First-principles data

- Sr2NiPd4Sn3 (P-4m2): r2SCAN 3d orbital population per Ni atom (occupied states) 8.9, barycentre of the filled part of the Ni 3d band referenced to the Fermi energy -1.38 eV, 4d orbital population per Pd atom (occupied states) 9.4, barycentre of the filled part of the Pd 4d band referenced to the Fermi energy -3.25 eV, 5s orbital population per Sn atom (occupied states) 1.5, barycentre of the filled part of the Sn 5s band referenced to the Fermi energy -7.62 eV
- Zr-Pt-Zn compound ZrPtZn (No. 62): r2SCAN 4d orbital population per Zr atom (occupied states) 3.2, barycentre of the filled part of the Zr 4d band referenced to the Fermi energy -2.63 eV, 5d orbital population per Pt atom (occupied states) 9.0, barycentre of the filled part of the Pt 5d band referenced to the Fermi energy -4.09 eV, 3d orbital population per Zn atom (occupied states) 9.9, barycentre of the filled part of the Zn 3d band referenced to the Fermi energy -7.45 eV
- C₅H₇Br₂ClN₂O (No. 14): r2SCAN+rVV10 2p orbital population per N atom (occupied states) 3.6, occupied N 2p band center relative to the valence band maximum -6.34 eV, 4p orbital population per Br atom (occupied states) 5.0, occupied Br 4p band center relative to the valence band maximum -2.75 eV, 3p orbital population per Cl atom (occupied states) 5.7, occupied Cl 3p band center relative to the valence band maximum -1.48 eV
- Zn₂SiO₅ (No. 44): r2SCAN 3d orbital population per Zn atom (occupied states) 9.9, occupied Zn 3d band center relative to the valence band maximum -4.87 eV, 3p orbital population per Si atom (occupied states) 0.9, occupied Si 3p band center relative to the valence band maximum -5.28 eV, 2p orbital population per O atom (occupied states) 5.0, occupied O 2p band center relative to the valence band maximum -3.85 eV
- Cr2TaS6 (C2/m): r2SCAN+rVV10 3d orbital population per Cr atom (occupied states) 4.8, barycentre of the filled part of the Cr 3d band referenced to the Fermi energy -2.15 eV, 5d orbital population per Ta atom (occupied states) 3.6, 3p orbital population per S atom (occupied states) 4.5, barycentre of the filled part of the S 3p band referenced to the Fermi energy -2.92 eV
- potassium lanthanum uranium telluride K₂LaUTe₄ (No. 10): r2SCAN+rVV10 3p orbital population per K atom (occupied states) 6.0, occupied K 3p band center relative to the valence band maximum -14.82 eV, 5d orbital population per La atom (occupied states) 1.8, 4f orbital population per La atom (occupied states) 0.2, occupied La 4f band center relative to the valence band maximum -2.16 eV, 6d orbital population per U atom (occupied states) 1.9
- Ti-Cu compound TiCu₃ (No. 59): r2SCAN 3d orbital population per Ti atom (occupied states) 3.1, barycentre of the filled part of the Ti 3d band referenced to the Fermi energy -2.15 eV, 3d orbital population per Cu atom (occupied states) 9.7, barycentre of the filled part of the Cu 3d band referenced to the Fermi energy -3.44 eV
- strontium palladium gallium germanide SrPdGa₂Ge (No. 63): r2SCAN 4s orbital population per Ge atom (occupied states) 1.4, barycentre of the filled part of the Ge 4s band referenced to the Fermi energy -8.54 eV, 4p orbital population per Ge atom (occupied states) 3.1, barycentre of the filled part of the Ge 4p band referenced to the Fermi energy -3.14 eV
- Tb2SnI2 (R-3m): r2SCAN+rVV10 5d orbital population per Tb atom (occupied states) 2.0, occupied Tb 5d band center relative to the valence band maximum -2.61 eV, 5s orbital population per Sn atom (occupied states) 1.4, occupied Sn 5s band center relative to the valence band maximum -7.05 eV, 5p orbital population per Sn atom (occupied states) 3.3, occupied Sn 5p band center relative to the valence band maximum -1.40 eV
- C₅H₁₂BrNO (No. 11): r2SCAN+rVV10 2p orbital population per N atom (occupied states) 3.3, occupied N 2p band center relative to the valence band maximum -7.15 eV, 4p orbital population per Br atom (occupied states) 5.7, occupied Br 4p band center relative to the valence band maximum -0.22 eV
- thallium(I) borohydride (No. 216): r2SCAN 6s orbital population per Tl atom (occupied states) 2.0, occupied Tl 6s band center relative to the valence band maximum -2.39 eV, 6p orbital population per Tl atom (occupied states) 0.4, occupied Tl 6p band center relative to the valence band maximum -3.25 eV, 2p orbital population per B atom (occupied states) 2.8, occupied B 2p band center relative to the valence band maximum -1.66 eV
- V-Mo-Pd compound VMoPd₃ (No. 12): r2SCAN 3d orbital population per V atom (occupied states) 3.7, barycentre of the filled part of the V 3d band referenced to the Fermi energy -1.82 eV, 4d orbital population per Mo atom (occupied states) 5.2, barycentre of the filled part of the Mo 4d band referenced to the Fermi energy -2.63 eV, 4d orbital population per Pd atom (occupied states) 9.2, barycentre of the filled part of the Pd 4d band referenced to the Fermi energy -3.50 eV
- calcium lanthanum bismuth nitride CaLa₂BiN (No. 123): r2SCAN+rVV10 5d orbital population per La atom (occupied states) 2.1, barycentre of the filled part of the La 5d band referenced to the Fermi energy -2.45 eV, 4f orbital population per La atom (occupied states) 0.2, barycentre of the filled part of the La 4f band referenced to the Fermi energy -2.28 eV, 6s orbital population per Bi atom (occupied states) 1.6, barycentre of the filled part of the Bi 6s band referenced to the Fermi energy -11.49 eV
- lanthanum platinum antimonide La₂Pt₃Sb (No. 69): r2SCAN 5d orbital population per La atom (occupied states) 1.9, barycentre of the filled part of the La 5d band referenced to the Fermi energy -2.94 eV, 4f orbital population per La atom (occupied states) 0.2, barycentre of the filled part of the La 4f band referenced to the Fermi energy -2.07 eV, 5d orbital population per Pt atom (occupied states) 9.0, barycentre of the filled part of the Pt 5d band referenced to the Fermi energy -3.25 eV
- V-Ni-Rh compound VNi₂Rh₆ (No. 12): r2SCAN 3d orbital population per V atom (occupied states) 3.8, barycentre of the filled part of the V 3d band referenced to the Fermi energy -2.37 eV, 3d orbital population per Ni atom (occupied states) 8.7, barycentre of the filled part of the Ni 3d band referenced to the Fermi energy -2.00 eV, 4d orbital population per Rh atom (occupied states) 8.2, barycentre of the filled part of the Rh 4d band referenced to the Fermi energy -3.06 eV
- FrVN2 (Fd-3m): r2SCAN 3d orbital population per V atom (occupied states) 3.2, occupied V 3d band center relative to the valence band maximum -3.34 eV, 2p orbital population per N atom (occupied states) 4.1, occupied N 2p band center relative to the valence band maximum -2.69 eV